- CsSnSe3 (P-1), holes: HSE06 + spin-orbit coupling Seebeck coefficient (1e+18 cm⁻³ doping, 300 K) 636 μV/K, Seebeck coefficient (1e+19 cm⁻³ doping, 300 K) 438 μV/K, Seebeck coefficient (1e+20 cm⁻³ doping, 300 K) 247 μV/K, Seebeck coefficient (1e+21 cm⁻³ doping, 300 K) 86 μV/K
- Mg2ZnCrN4 (I-42m): r2SCAN + spin-orbit coupling (remark: The undoped crystal's own electrons and holes change the coefficient by 10 μV/K or more up to 10¹⁹ per cm³ at 900 K, and the second set's often at heavier doping and lower temperature too. Those values hang on the gap, and on giving electrons and holes the same relaxation time. r2SCAN usually makes a gap too narrow. HSE06 gives these bands a gap of 1.91 eV) carrier concentration n = p in the undoped material at 600 K 1.1e+16 per cm³, carrier concentration n = p in the undoped material at 900 K 6.5e+17 per cm³
- CuMgP4O12 (C2/c): r2SCAN percent change in lattice parameter a per 1% change in volume 0.42, percent change in lattice parameter b per 1% change in volume 0.24, axial strain εc (%) at a volume strain of 1% 0.39
- Cs2MoSe4 (Pnma): r2SCAN+rVV10 highest lattice vibrational frequency 367 cm-1, maximum longitudinal phonon frequency at the Gamma point 367 cm-1, DOS-weighted average phonon frequency ωav 122 cm-1, Debye temperature from the first moment of the phonon density of states 233 K, largest frequency gap in the phonon band structure 147 cm-1, zero-point energy 22.6 meV per atom